## cubic rubidium hexaiodoplatinate (Rb2PtI6) (space group Fm-3m, cubic)
r2SCAN+rVV10 results
formation energy: -0.91 eV/atom